First-principles data

compound & space group & system & functional & remark & result \\
\hline
Ba1 Ga1 Li1 P2 & C2/m & (100) slab, 21.6 Å film & HSE06 & - & surface energy σ 0.91 J/m² \\
MnPd4Al5 & P4/mmm & (110) surface, 6.4 Å film & HSE06 & - & calculated bandgap 0.00 eV \\
Hf1 Sb1 Te1 & C2/m & neutral Sb-site vacancy (V_Sb), 30-atom cell & r2SCAN & - & average displacement of first-nearest-neighbor atoms away from the defect site -0.008 Å; largest host-atom relaxation distance 0.599 Å \\
Mo4Cr & I4/m & (110) surface, 14.6 Å film & r2SCAN & - & work function φ 3.96 eV \\
S5 Se5 Sn3 Zr2 & P1 & Cl on the S site (Cl_S) (site 1 of 5), 1 in 10 & r²SCAN+D3(BJ) & - & substitution energy -0.98 eV \\
Ca2 O4 Ti1 & Fddd & neutral O-site vacancy (V_O), 28-atom cell, from the pure elements & PBEsol & - & defect formation enthalpy ΔHf 5.96 eV \\
Cl1 Cs1 F6 & R-3m & - & PBEsol & doubtful & harmonic mean of the directional hole effective masses 6.668 m₀ \\
Cd3 Hg1 S2 Te2 & R3m & Bi on the Te site (Bi_Te) (next to 1 Cd and 3 Hg), 1 in 8 & MACE-MPA-0 (machine-learned potential) & - & substitution energy 1.11 eV \\
Cu1 In1 Si1 Te4 & I-4 & Zn on the In site (Zn_In), 1 in 5 & r²SCAN+SOC & doubtful: it includes the strain energy of another functional's geometry & substitution energy 0.35 eV \\
Al7 Nb4 Ta2 & R-3m & - & SevenNet-l3i5 (machine-learned potential) & - & compression modulus 158 GPa \\
Au1 H1 S1 & Aem2 & sheet, 2 layers & rVV10 & - & IP 4.81 eV \\
B8 Fe5 W3 & C2 & - & r2SCAN & - & formation energy -0.25 eV atom⁻¹ \\
BaSiF6 & Fm-3m & - & TASK & - & calculated bandgap 10.63 eV \\
As6 La5 Y1 & C2/m & - & vdW-DF3-opt1 & - & calculated bandgap 0.00 eV \\
Al1 In1 Pt4 Y2 & - & (10-10) film, about 8 Å thick, with Co for the outermost Pt & HISS & - & magnetic moment per atom 0.48 μ_B/atom \\
W2Al3Ge & Amm2 & - & r²SCAN+SOC & - & formation energy 0.04 eV atom⁻¹ \\